molybdenum deposition on the (321) face of molybdenum via thermal ALD half-cycles of Mo(N(CH3)2)4 and HCOOH, doses: 10 Pa for 2 s then 100 Pa for 10 s, with 5 s purges by a mean-field microkinetic model on r2SCAN+rVV10//rev-vdW-DF2 (worse than guessing on published processes) (remark: this model missed its lab check; every site acts as a step edge in the model; the model has no sink for the precursor's carbon, so any that stays limits growth; saturation is unsure, as dense layers rebuild the surface) -> lowest temperature of the ALD window (scanned from 50 to 400 °C) 400 °C
thermal ALD of iridium on Ir(111) with Ir(N,N'-dimethylacetamidinate)(CO)2 followed by H2O, doses: 10 Pa for 2 s then 100 Pa for 10 s, with 5 s purges, Me-amd: N,N'-dimethylacetamidinate by a mean-field microkinetic model on rev-vdW-DF2 (worse than guessing on published processes) (remark: this model missed its lab check; the model has no sink for the precursor's carbon, so any that stays limits growth; rests on which adsorbates are assumed to crowd each other; the precursor may go on decomposing, so the real window may end far lower; the film may be impure; by-products leave only because the model's crowding weakens their binding; near this end, growth that counts as self-limited may still rise with the dose) -> lowest temperature of the ALD window (scanned from 50 to 400 °C) 250 °C